BaF6Pb (R-3) by PET-MAD-S 1.6 (machine-learned potential) -> lowest optical phonon at the zone centre (negative if imaginary) 92.36 cm⁻¹
ferberite (FeO4W) (P2/c), (001) surface plane, 9.8 Å thick film by r2SCAN -> electron affinity 5.24 eV
Cu2YZn (Pnma), neutral Y-on-Cu antisite (Y_Cu) (9-fold site), calculated in a cell of 32 atoms by LDA -> density of states within about 0.4 eV of the Fermi level 0.542 states/eV per atom
SrCaHgP2 (Cmc21), neutral Ca-on-Sr antisite, 30-atom cell, from the pure elements by r²SCAN+D3(BJ) -> formation energy 0.27 eV
(100) Ag3PTe4 surface (Pmn21), 17.3 Å thick film by HSE03 (remark: doubtful: it includes the strain energy of another functional's geometry) -> surface energy 0.17 J/m2
Ca2Pt4ScSi3 (C222), neutral interstitial O atom (O_i), calculated in a cell of 30 atoms by PBEsol -> largest shift of a host atom 1.444 Å
(100) AuIrTi surface (C2/m), 13.1 Å thick film by r²SCAN+SOC (remark: doubtful: it includes the strain energy of another functional's geometry) -> surface energy 2.01 J/m2
(110) Rh4Sr3Zn2 surface (C2/m), 8.0 Å thick film by PBEsol -> density of states within about 0.2 eV of the Fermi level 0.882 states/eV per atom
ordered Zn0.75Cd0.25O2 (R-3) by PBEsol -> mean electronic relative permittivity 4.339, long-wavelength refractive index (mean over directions) 2.083
RuTaTiW (P4mm) by LDA -> calculated band gap 0.00 eV
CoCu4, (0001) film, about 10 Å thick ({111} on the underlying cubic axes), with Ru for the outermost Cu by r2SCAN (remark: doubtful) -> work function 5.63 eV
(11-20) CoCuSn2 surface (P-6m2), 4.0 Å thick film by PBEsol -> work function 4.32 eV
Mo6CoAg (Pm-3), neutral Co-on-Ag antisite, 32-atom cell by HSE12s (remark: doubtful) -> net spin moment of the cell 13.87 μB
Al6As5Sb (R3), neutral vacancy on the As sublattice (V_As) (site 3 of 3), calculated in a cell of 48 atoms by LDA (remark: doubtful) -> net spin moment of the cell 0.433 μB, largest spin moment on one atom 0.023 μB
(110) Nb2RuTe4 surface (C2/m), 7.1 Å thick film by r²SCAN+SOC -> work function 4.78 eV
A15 AuTi3 by vdW-DF2 -> density of states within about 0.4 eV of the Fermi level 1.295 states/eV per atom
(11-20) Co5NiRu surface (R3m), 3.8 Å thick film by PBEsol -> work function 4.51 eV
Co3IrPt4Si4 (I-42m) by SevenNet-l3i5 (machine-learned potential) -> transverse speed of sound in a polycrystal 1.820 km/s, elastic Debye temperature 258.6 K
Ga2YZn2 (I4/mmm) by vdW-DF3-opt2 -> density of states within about 0.2 eV of the Fermi level 0.245 states/eV per atom
O6Ti2Zr (C2), neutral vacancy on the O sublattice (V_O) (site 3 of 3), 36-atom supercell, referenced to the pure elements by PBEsol -> formation energy 6.13 eV
C2Cr3 (Cmcm), N replacing C (N_C) (6-fold site), site fraction 1/12 by BEEF-vdW -> density of states within about 0.4 eV of the Fermi level 0.800 states/eV per atom
ordered InP0.5As0.25Sb0.25 (I-42m), Si replacing As (Si_As), site fraction 1/4 by mBEEF -> calculated gap between filled and empty levels 0.000 eV
YAP (AlO3Y) by HISS -> calculated widest gap near the Fermi level 8.386 eV, calculated gap between filled and empty levels 8.386 eV
CGaTi2 (R-3m) by MS1 (remark: doubtful: it includes the strain energy of another functional's geometry) -> formation energy -0.77 eV/atom
(001) HgRbSbSe3 surface (P21/c), 4.2 Å thick film by PET-OMAD-S (machine-learned potential) -> surface energy 0.22 J/m2
(100) HNSr surface (Cmcm), 12.9 Å thick film by SCAN -> ionization potential 2.31 eV
(010) In5Pd6Zn surface (C2/m), 20.5 Å thick film by r2SCAN -> density of states within about 0.2 eV of the Fermi level 0.354 states/eV per atom
Cs2Cu3F12Hf (R-3m), neutral Cs self-interstitial (Cs_i), 36-atom supercell, referenced to the pure elements by SevenNet-l3i5 (machine-learned potential) (remark: not the ground state) -> formation energy -2.48 eV
Al2La5Ru3 (I213), Fe replacing Ru (Fe_Ru), site fraction 1/12 by PET-OMat-S (machine-learned potential) -> substitution energy 1.09 eV
In3NP2 (Cm) by r2SCAN -> lattice constant a 17.01 Å, lattice constant b 3.956 Å, lattice constant c 8.009 Å
Ag7Cu3 (Amm2) by HSE06 (remark: doubtful: it includes the strain energy of another functional's geometry) -> formation energy 0.05 eV/atom
MnCo5 (P4/mmm), (110) surface, 10.3 Å film by PBEsol (remark: doubtful) -> surface energy 2.95 J/m2